{"compound": "non-crystalline In-Ga oxide of metal composition In:Ga = 1:2", "system": "O atom (bonded to 3 Ga; 2.96 Å from the defect) at an O vacancy (charge 0; the missing O was bonded to 1 In and 2 Ga; nearest metals Ga at 1.5 Å, In at 1.9 Å, Ga at 2.4 Å, In at 3.2 Å and Ga at 3.6 Å)", "method": "r²SCAN", "remark": "not checked against measurements; a learned potential made the glass; with the core hole its sign may differ", "initial-state O 1s binding-energy shift (relative to its element's mean in the defect-free film) [eV]": -0.20, "initial-state O 1s binding-energy shift (relative to the same atom without the defect) [eV]": -0.27}
{"compound": "the reaction CH3CH(CH2)CH3* → CH3C(CH2)CH3* + H* on Al-terminated Al3Ta(110) precovered with 17.2 Al per nm²", "system": "1.4 nm² cell", "method": "optB88-vdW//rev-vdW-DF2", "remark": "the same calculation in rev-vdW-DF2 missed its lab check on clean surfaces' barriers; the surface itself rearranges", "activation barrier from the adsorbed reactant [eV]": 1.12}
{"compound": "Cd–S bond oxidation in Cd(OH)(H2O)2-SH (CdS cluster model) by aqueous H2O2", "system": "alternative path (not the lowest found) via multi-step oxidation, 3 extra explicit waters, 1 M etchant", "method": "PBE0-D3(BJ)/SMD//B3LYP-D4", "remark": "this method missed its lab check; a structure keeps a stray imaginary mode; the metal has fewer neighbors than in many solids, so may react far more easily than its film; the metal may hold too few waters; ωB97M-V's barriers on metals are below measured ones", "Gibbs energy barrier at 25 °C (largest rise from the reactants or any minimum reached first) [kJ/mol]": 116.7}
{"compound": "wurtzite BeO", "system": "Li–Li defect pair (Li_Be–Li_Be), most stable geometry for each charge state", "method": "HSE06", "remark": "not checked against measurements", "change in formation energy at a hydrostatic volume change of -1.5% (charge 0) [meV]": 244, "change in formation energy at a hydrostatic volume change of +1.5% (charge 0) [meV]": -248, "change in formation energy at -2% biaxial strain in the (001) plane (charge 0) [meV]": 373, "change in formation energy at +2% biaxial strain in the (001) plane (charge 0) [meV]": -472, "change in formation energy at -1% strain under uniaxial stress along [100] in the most favourable orientation (charge 0) [meV]": -40, "change in formation energy at +1% strain under uniaxial stress along [100] in the most favourable orientation (charge 0) [meV]": -161}
{"compound": "BAs", "space_group": "F-43m", "system": "in shear on (110) along [001], other stresses relaxed", "method": "r²SCAN", "remark": "not checked against measurements", "engineering shear strain at the peak stress [%]": 24.5}
{"compound": "corundum (Al2O3)", "system": "Ca–F defect pair (Ca_Al–F_O), charge +2, spin 1, about C1 symmetry, nucleus: Ca with 1 F at 2.10 Å and 5 O at 2.14 to 2.28 Å, part of the defect, 4.06 Å from the atom with the most spin", "method": "HSE06", "remark": "the isotropic part lacks core polarization", "isotropic ⁴³Ca hyperfine coupling a [MHz]": -12.3, "axial ⁴³Ca hyperfine coupling b (A∥ = a + 2b) [MHz]": 1.64}
{"compound": "a-InGaZnO (In:Ga:Zn = 1:3:6)", "system": "Zn atom (bonded to 4 O and 1 H; to 4 O without the defect; 2.22 Å from the defect) at an O vacancy with one H 4.0 Å away (charge -1; as H on metal; the missing O was bonded to 2 Ga and 2 Zn; the metals nearest to the vacant site are Ga at 1.3 Å, Zn at 1.8 Å, Zn at 2.0 Å, Zn at 3.1 Å and Ga at 3.6 Å)", "method": "LAK on r2SCAN geometries", "remark": "such values missed their lab check; a learned potential made the glass; metals trap two of the electrons, and in HSE06 such forms are almost never as stable as charge +1; includes a lasting rearrangement of the glass", "quadrupole coupling C_Q of ⁶⁷Zn [MHz]": 22.2}
{"compound": "Si(100)-2×1 with the dangling bond of every dimer atom saturated by one F", "system": "etch step (*Si)2(*SiF)SiF + F2(g) → (*Si)2SiF2 + *SiF2 (F2 breaking the Si-Si dimer bond; doped with P; P in place of a subsurface Si, two bonds from the site), simulation box with 1.18 nm² in-plane area", "method": "HSE06-D3(BJ)//r2SCAN+rVV10", "remark": "a state is metallic, and so sensitive to the k-mesh; for very heavy doping, and the dopant's effect is uncertain by about 0.1 eV; its electronic state is in doubt; its k-points omit Γ, so the gap may be too wide", "calculated gap of the thin slab with its surface states (after the step, with any gaseous product gone) [eV]": 0.00}
{"compound": "Cl-doped HfS2 (P3̅m1), 1.04% Cl_S, 3.1×10²⁰ cm⁻³", "system": "layered crystal in bulk form, neutral dopant superlattice, r2SCAN+rVV10 cell parameters of the undoped host, SOC excluded", "method": "LAK on r2SCAN+rVV10 geometries", "remark": "the same calculation in HSE06 missed its lab check", "optical effective mass of the electrons [m_e]": 0.724, "unscreened plasma energy [eV]": 0.769}
{"compound": "Hf(NMe2)4/GaP(110), bare surface", "system": "adsorbed as the whole molecule, 0.80 per square nanometre", "method": "r2SCAN+rVV10", "net Bader charge on the adsorbate [e]": 0.16, "vacuum level shift on adsorption [eV]": -1.34}
{"compound": "reaction Rh(EtCp)(chd)* → Rh(EtCp)* + chd* on Rh(111) precovered with 5.7 NH per nm²", "system": "1.57 nm² cell, chd: 1,3-cyclohexadiene", "method": "harmonic transition-state theory on optB88-vdW//rev-vdW-DF2", "remark": "the same calculation in rev-vdW-DF2 missed its lab check on clean surfaces' barriers; the path may rise further; a lower path may have been missed; only an estimate, as no saddle converged; may be too fast, as any rise to the separated fragments isn't counted", "log10 of the forward rate constant in s⁻¹ (200 °C)": -3.4, "log10 of the forward rate constant in s⁻¹ (300 °C)": -0.5, "log10 of the forward rate constant in s⁻¹ (400 °C)": 1.5, "log10 of the reaction probability per collision from the gas (300 °C, if the layer doesn't block it)": -8.2}
{"compound": "Ta2Si", "space_group": "I4/mcm", "system": "free-standing 1.6 nm thick (110) film, 15 atomic layers, both faces Ta-terminated and cut 0.75 Å above the next Si layer, 300 K, current along [001]", "method": "RPBE on rescaled r2SCAN geometries", "remark": "not checked against measurements", "ballistic conductance per width [G₀/nm]": 12.8, "ballistic conductance per cross-sectional area [×10¹⁵ S/m²]": 0.617, "ratio to the bulk's ballistic conductance per area": 1.24, "ratio to the bulk's conductivity (at the same constant relaxation time)": 1.08}
{"compound": "indium-doped cubic ZnS (space group F-43m), 1.56% Zn-site substitution, 4.0×10²⁰ cm⁻³", "system": "periodic dopants in charge state q = 0, undoped lattice parameters from r2SCAN, w/o SOC", "method": "r²SCAN", "remark": "not checked against measurements; its carriers are neither clearly free nor bound; the conduction band edge is ill-defined", "shift on doping of the lowest level into which the conduction band edge splits (majority spin) [eV]": -0.346, "spectral weight of the lowest level into which the conduction band edge splits (majority spin) [%]": 45, "shift on doping of the second-lowest level into which the conduction band edge splits (majority spin) [eV]": 0.190, "spectral weight of the second-lowest level into which the conduction band edge splits (majority spin) [%]": 55}
{"compound": "bare WC(0001), ending in W", "system": "ordered monolayer of the phosphonic acid C4H11O3P (R-PO(OH)2 → RPO3H* + ½ H2, R = butyl), molecules packed at 3.42 per nm², 1 to a cell", "method": "rev-vdW-DF2", "remark": "this kind of calculation missed its lab check; such changes were mostly too negative", "change in work function on coating [eV]": -2.58}
{"compound": "Zr2Al2O7 (amorphous)", "system": "one triplet O2 molecule", "method": "PBE0-D3(BJ) on r2SCAN+rVV10 geometries", "remark": "not checked against measurements; a learned potential made the glass; the search can miss sites where the gas takes an electron or reacts; for the intact gas, which may also react with the glass; may be too low, as a cell with no path isn't counted; in some cells the gas is partly an ion, which semilocal DFT favours, or some of the gas's spin passes to the glass, or a lower path may be missing", "barrier to permeation (highest point of the easiest path through the glass, relative to the free gas, median over 3 cells) [eV]": 4.61, "barrier to diffusion (highest point of the easiest path through the glass, relative to the lowest site, median over 3 cells) [eV]": 3.63}
{"compound": "Ti5Si3", "space_group": "#193", "system": "Bi-for-Ti substitution, lowest of the nonequivalent sites, elemental-reference or zero-vacancy-energy bounds for the rich limits, equilibrium with other compounds disregarded", "method": "r²SCAN", "remark": "not checked against measurements", "solution energy (Ti-rich, Bi from bulk Bi) [eV]": 3.65, "solution energy (Si-rich, Bi from bulk Bi) [eV]": 2.35}
{"compound": "alpha-quartz GeO2", "space_group": "#152", "system": "Pd-for-Ge substitution, Δμi = 0 for all elements, relative to the elemental phases", "method": "HSE06", "remark": "not converged with the cell's size; a hybrid suits this metal reservoir poorly; not checked against measurements", "formation energy with Fermi level at valence band top (charge +3) [eV]": 3.13}
{"compound": "monoclinic HfO2", "space_group": "#14", "system": "W–Zr defect pair (W_Hf–Zr_Hf), charge state +2", "method": "r²SCAN", "Bader charge of O (one atom 3.0 Å from the defect's centre, the lower in value of 2 sorts there) [e]": -1.29, "Bader charge of O (one atom 3.0 Å from the defect's centre, the higher in value of 2 sorts there) [e]": -1.17, "Bader charge of O (one atom 3.1 Å from the defect's centre) [e]": -1.35, "Bader charge of O (one atom 3.2 Å from the defect's centre) [e]": -1.22, "Bader charge of O (one atom 3.7 Å from the defect's centre) [e]": -1.35, "Bader charge of O (one atom 3.8 Å from the defect's centre) [e]": -1.31}
{"compound": "wurtzite GaN", "space_group": "P63mc", "system": "Fe on Ga's site next to Zn on Ga's site, charge 0, spin 2, about C1 symmetry, nucleus: Zn with 4 N at 1.99 to 2.13 Å, part of the defect, 3.19 Å from the atom with the most spin", "method": "PBEsol on HSE06 geometries", "quadrupole coupling eQVzz/h of ⁶⁷Zn [MHz]": 23.8, "net spin on the atom (in its Voronoi cell) [electrons]": 0.001}
{"compound": "rutile SnO2", "system": "Hg-for-Sn substitution, net spin moment: 1 μB for charge -1, 0 μB for charge -2", "method": "HISS", "remark": "such values missed their lab check", "emission width at 0 K (hole capture at charge -2) [eV]": 0.46}
{"compound": "diamond-cubic Ge", "space_group": "#227", "system": "In-vacancy complex (In_Ge–Vac_Ge), at the measured lattice, charge 0, spin 1/2, about C2h symmetry, nucleus: Ge with 3 Ge at 2.45 to 2.49 Å and 1 In at 2.90 Å, 3.8 Å from the atom with the most spin, mean of 4 alike", "method": "PBEsol on HSE06 geometries", "remark": "probably depends on the cell's size; sensitive to the k-mesh; rough, as it's sensitive to the k-mesh; the isotropic part lacks core polarization", "isotropic ⁷³Ge hyperfine coupling a [MHz]": -0.75, "axial ⁷³Ge hyperfine coupling b (A∥ = a + 2b) [MHz]": -0.38}
{"compound": "the reaction AlI* → Al* + I* on Al/Cu-terminated θ-CuAl2(101)", "method": "rev-vdW-DF2", "remark": "this method puts whole depositions too far uphill", "reaction energy (each species adsorbed separately) [eV]": -0.20}
{"compound": "α-cristobalite SiO2(101) with 4.9 F per nm², further modified by adding HF (0.6 per nm²)", "system": "recoil ejection of SiF(OH) from the surface, SiF(OH) recoiling as a unit along the outward normal, bound to the surface by 2 Si–O bonds, its Si initially 1.47 Å below the uppermost atom, 1.63 nm² supercell at 0 K", "method": "r2SCAN molecular dynamics", "remark": "not checked against measurements", "outward kinetic energy left to the SiFO(OH) once it has escaped (estimated after a recoil of 17.18 eV) [eV]": 0.44, "outward kinetic energy left to the SiFO(OH) once it has escaped (estimated after a recoil of 18.13 eV) [eV]": 1.37, "outward kinetic energy left to the SiFO(OH) once it has escaped (estimated after a recoil of 19.19 eV) [eV]": 2.38}
{"compound": "Zr", "space_group": "#194", "system": "vacancy-mediated Mn diffusion, replacing zirconium, with a zirconium-site vacancy as its partner", "method": "RPBE on r2SCAN geometries", "remark": "the same calculation in r2SCAN missed its lab check on differences between solutes", "activation energy of diffusion with equilibrium vacancies [eV]": 2.91, "activation energy of diffusion at a fixed vacancy concentration [eV]": 0.86}
{"compound": "interstitial Rh in amorphous Ta36Si14N50", "system": "relaxed from the largest voids, site-averaged", "method": "PBEsol on r2SCAN geometries", "remark": "the same calculation in r2SCAN missed its lab check; a learned potential made the glass; the glass settled further at some sites; an estimate, as the glass settled further at some sites; single hops understate the barrier to diffusion", "solution energy at the easiest hop's saddle (against bulk Rh) [eV]": 1.13}
{"compound": "uncovered (110) face of molybdenum", "system": "Ni atom (in C10H9Ni; bonded to 4 C, and to 4 Mo of the surface) of reacted NiCp2 (split into C10H9Ni (on Mo) and H (on Mo)), 0.89 nm⁻² coverage", "method": "RPBE ΔSCF on r2SCAN+rVV10 geometries", "remark": "its lab check passed, but had no case like this; its calibration, in a metal, may not carry over; other products may be lower; less sure for a transition metal in a compound", "core-level Ni 2p3/2 binding energy (from the Fermi level, calibrated to one measured line) [eV]": 853.21}
{"compound": "non-crystalline Ga-Zn oxide of metal composition Ga:Zn = 2:1", "system": "O atom (bonded to 2 Ga and 2 Zn; 3.94 Å from the defect) at an O vacancy holding one H (charge -1; as H on metal; the missing O was bonded to 3 Ga; nearest metals Ga at 1.5 Å, Ga at 2.0 Å, Zn at 2.7 Å, Ga at 2.8 Å and Zn at 3.4 Å)", "method": "r²SCAN", "remark": "not checked against measurements; a learned potential made the glass; metals trap two of the electrons; without the cell's charged background, about 0.2 eV higher per unit of positive charge; with the core hole its sign may differ", "initial-state O 1s binding-energy shift (relative to its element's mean in the defect-free film) [eV]": 0.16, "initial-state O 1s binding-energy shift (relative to the same atom without the defect) [eV]": -0.12}
{"compound": "non-crystalline In-Zn oxide of metal composition In:Zn = 2:1", "system": "O atom (neighbours Zn at 2.02 Å (which has 4 O), In at 2.10 Å (5 O), In at 2.14 Å (4 O), In at 2.19 Å (6 O)), pristine, quenched model 6, 1 eV broadening, energies calibrated against the measured ZnO peak", "method": "LAK with a full core hole on r2SCAN geometries", "remark": "such values missed their lab check; a learned potential made the glass", "onset of the O K-edge absorption (where the cross-section reaches 0.25 Mb) [eV]": 532.02, "centroid of the O K-edge absorption (over 528 to 548 eV) [eV]": 538.14, "peak energy of the O K-edge absorption (1st of 2 peaks) [eV]": 533.8, "peak energy of the O K-edge absorption (2nd of 2 peaks) [eV]": 536.7}
{"compound": "gaseous Fe(CO)4(N2)⁻", "system": "doublet, in loosely held pieces, anion of: tetracarbonyl(dinitrogen)iron", "method": "ωB97X-D3(BJ)", "shortest Fe-C distance [Å]": 1.769}
{"compound": "non-crystalline Ga-Zn oxide of metal composition Ga:Zn = 1:5", "system": "Zn atom (bonded to 3 O; to 4 O without the defect; 1.79 Å from the defect) at an O vacancy (charge +2; the missing O was bonded to 1 Ga and 2 Zn; nearest metals Zn at 1.8 Å, Zn at 1.8 Å, Ga at 2.9 Å, Zn at 3.1 Å and Zn at 3.5 Å)", "method": "r²SCAN", "remark": "not checked against measurements; a learned potential made the glass; without the cell's charged background, about 0.2 eV higher per unit of positive charge; with the core hole its sign may differ", "initial-state Zn 1s binding-energy shift (relative to its element's mean in the defect-free film) [eV]": 0.49, "initial-state Zn 1s binding-energy shift (relative to the same atom without the defect) [eV]": 0.53}
{"compound": "Ni_Al substitutional defect at the Al3Sc(111)/Ti(0001) coincidence-lattice interface", "system": "areal solute density 1/0.87 nm⁻², commensurate 1:4 surface cells, θ = 0°, ε(Ti) = -1.6%, -1.6%", "method": "PBEsol", "remark": "not checked against measurements; an idealized interface, with no sites tried inside the Ti", "segregation energy from a substitutional site in bulk Al3Sc (negative if bound) (most stable site) [eV]": 0.32}
{"compound": "[Bi(CH3N5)(OH)2(H2O)3]⁺ in aqueous solution", "system": "octahedral, singlet, ligand bound by 1 ring N, protonated at ring N; ligand, in any protonation state: 5-aminotetrazolate", "method": "ωB97M-V/SMD//B3LYP-D4 with 12 explicit outer waters", "total intrinsic atomic orbital charge on the outer waters [e]": 0.09}